Simulation summary

r²SCAN predicts that silver pyrotungstate (Ag$_{2}$W$_{2}$O$_{7}$) (P$\bar{1}$) has an electronic permittivity by r2SCAN of 5.01.
r²SCAN gives Ag$_{4}$O$_{3}$ (I4$_{1}$/amd) (remark: the magnetic order is undecided) a magnetic moment of 0.00 μB/atom.
r2SCAN+rVV10 predicts that CdAlBiTe (R3m) has a formation energy of -0.25 eV/atom.
HSE06+D3 gives AgAlSeS (I212121) a formation energy of -0.79 eV/atom.
ensemble Monte Carlo (on r2SCAN's valleys corrected by HSE06) predicts that chalcopyrite cadmium silicon diarsenide has a fall of the electrons' velocity between the field of its maximum and twice that field of 17 %, a maximum drift velocity of electrons of 1.44 10⁷ cm/s, a field at which electrons reach 90% of their maximum velocity of 4.1 kV/cm, an electron mobility along the field by Monte Carlo of 4000 cm²/(V s), a mean energy of electrons at 100 kV/cm of 0.534 eV and a mean velocity of electrons over their first 50 nm at 100 kV/cm of 3.82 10⁷ cm/s.
r2SCAN with independent particles and HSEsol's gap, at 1000 nm gives CuGaTeS (Cc) (gap: own, wavelength: 1000, thickness: 500) a refractive index at 1000 nm, if that lies below the direct gap of 3.034 and a birefringence at 1000 nm, if that lies below the direct gap of 0.013.
r2SCAN+rVV10 gives the (010) Mg$_{2}$CdSe$_{3}$ surface (Cmc2$_{1}$) a surface energy of 0.53 J/m2.
r²SCAN predicts that MgZn$_{4}$Se$_{5}$ (I$\bar{4}$) (temperature: 300) has a lattice thermal conductivity in its best direction at 300 K by the Boltzmann equation in r2SCAN of 13.17 W/(m K), a mean lattice thermal conductivity with one isotope of each element at 300 K by the Boltzmann equation in r2SCAN of 13.42 W/(m K), a share of the heat-carrying phonons' scattering that is by four-phonon collisions at 300 K by the Boltzmann equation in r2SCAN of 13.5 %, a free path beyond which half of the heat is carried at 300 K by the Boltzmann equation in r2SCAN of 213.0 nm, a lattice thermal conductivity along a at 300 K by the Boltzmann equation in r2SCAN of 13.17 W/(m K) and a lattice thermal conductivity along b at 300 K by the Boltzmann equation in r2SCAN of 13.17 W/(m K).